Simulation summary

| Formula | Space group | System | Functional | Remark | Result |
|---|---|---|---|---|---|
| tetragonal SrTiO₃ | #140 | Pd_Ti center, total magnetic moment 1 μB for q = -1 and 2 μB for q = -2 | HSE06 | depends on the cell's size; may include a distortion of the host itself | transition level above valence band (-1/-2) 2.26 eV; transition level below conduction band (-1/-2) 1.10 eV |
| 4H-SiC | P63mc | B on C's site next to Mg on Si's site, on the hexagonal site of C and the hexagonal site of Si, net spin 0 μB at charge +3 and 1 μB at charge +2, in a metastable form at charge +2 | DD-r²SCAN | it has rearranged away from the named sites; the same atoms are lower as another defect; one charge is never the lowest (negative U) | transition level above valence band (+3/+2) 0.22 eV; transition level below conduction band (+3/+2) 3.28 eV |
| diamond (C) | - | Cl_C center, total magnetic moment 2 μB for q = -1 and 1 μB for q = -2 | DD-r²SCAN | - | transition level above valence band (-1/-2) 5.46 eV; transition level below conduction band (-1/-2) 0.13 eV |
| monoclinic HfO₂ | - | nearest-neighbor Hᵢ–Sn_Hf pair, total magnetic moment 1 μB for q = -2 and 0 μB for q = -3 | r2SCAN | one charge is never the lowest (negative U); the pair isn't bound at some charges; this method missed its lab check | transition level above valence band (-2/-3) 3.68 eV; transition level below conduction band (-2/-3) 0.91 eV |
| 2H-WSe₂ | #194 | Re_W center, total magnetic moment 1 μB for q = 0 and 0 μB for q = -1 | HISS | probably too deep; this method missed its lab check | transition level above valence band (0/-1) 1.42 eV; transition level below conduction band (0/-1) 0.12 eV |
| BiSbTe3 | P2/m | Re on Sb's site, an ordered alloy | r²SCAN+rVV10 with HSE06 band edges | an unsure finite-size correction; spin-orbit coupling matters here, and is left out; less sure for a partly filled d or f shell; this method missed its lab check | transition level above valence band (+1/0) 0.46 eV; transition level below conduction band (+1/0) 0.15 eV |
| interstitial Al inside the layer in free-standing monolayer 2H-MoSe2 | - | - | rev-vdW-DF2 | the same atoms are lower as another defect; its charges may be different centres; such values missed their lab check | transition level above valence band (+1/0) 0.12 eV; transition level below conduction band (+1/0) 1.37 eV; transition level relative to the vacuum level (+1/0) -5.41 eV; transition level above valence band (0/-1) 0.92 eV; transition level below conduction band (0/-1) 0.57 eV; transition level relative to the vacuum level (0/-1) -4.61 eV |
| substitutional chlorine on the sulfur sublattice of a suspended 2H-MoS₂ monolayer at 2% compressive biaxial strain | - | - | HSE06 | a charge is only barely stable; such values missed their lab check | transition level above valence band (0/-1) 2.37 eV; transition level below conduction band (0/-1) 0.13 eV; transition level relative to the vacuum level (0/-1) -3.91 eV |
| monoclinic ZrO₂ | - | Cᵢ center, total spin moment of 1 μB in the -1 charge state and 0 μB in the -2 charge state, with a metastable structure in the -2 charge state | HISS | one charge is never the lowest (negative U); this method missed its lab check | transition level above valence band (-1/-2) 4.38 eV; transition level below conduction band (-1/-2) 1.76 eV |
| sapphire (Al₂O₃) | - | K_Al center | HSE06 | the host's gap may be too narrow | transition level above valence band (+2/+1) 0.32 eV; transition level below conduction band (+2/+1) 7.80 eV; transition level above valence band (+1/0) 1.49 eV; transition level below conduction band (+1/0) 6.63 eV; transition level above valence band (0/-1) 1.77 eV; transition level below conduction band (0/-1) 6.35 eV |
| α-quartz SiO2 | P3221 | Ga on Si's site next to Zr on Si's site, net spin 2 μB at charge +1 and 1 μB at charge 0, in a metastable form at charge +1 | r2SCAN | the same atoms are lower as another defect; one charge would lose its carrier to a band; depends on the cell's size; this method missed its lab check | transition level above valence band (+1/0) -0.21 eV; transition level below conduction band (+1/0) 6.82 eV |
| tetragonal ordered Mg₀.₅Zn₀.₅Se | #115 | Fᵢ center, chemically ordered alloy | r²SCAN+rVV10 with HSE06 band edges + a polaron self-interaction correction | a lower state may be missing; a charge may not be stable; the host's gap may be too narrow | transition level above valence band (0/-1) 0.78 eV; transition level below conduction band (0/-1) 2.16 eV |
| rutile GeO₂ | - | N_O center, total spin moment of 1 μB in the +2 charge state and 0 μB in the +1 charge state, with a metastable structure in the +2 charge state | DD-r²SCAN | one charge is never the lowest (negative U) | transition level above valence band (+2/+1) 1.27 eV; transition level below conduction band (+2/+1) 3.73 eV |
| an adatom of I on free-standing monolayer 2H-MoTe2 | - | - | r²SCAN+rVV10 | such values missed their lab check | transition level above valence band (+1/0) 0.04 eV; transition level below conduction band (+1/0) 1.14 eV; transition level relative to the vacuum level (+1/0) -5.04 eV; transition level above valence band (0/-1) 0.62 eV; transition level below conduction band (0/-1) 0.55 eV; transition level relative to the vacuum level (0/-1) -4.45 eV |
| wurtzite GaN | P63mc | Al on Ga's site next to interstitial N, in its lowest form at each charge | r2SCAN | not checked against measurements | transition level above valence band (+1/0) 1.39 eV; pressure coefficient of the transition level's height above the valence band (+1/0) -14 meV/GPa; pressure coefficient of the transition level's depth below the conduction band (+1/0) 49 meV/GPa |
| YAG (Y3Al5O12) | Ia-3d | Ag on Al's site, on the 16a site with 6 O neighbours at a mean 1.92 Å | DD-RSH-CAM | less sure for a partly filled d or f shell; the host's gap may be too wide | transition level above valence band (-1/-2) 4.55 eV; transition level below conduction band (-1/-2) 3.53 eV |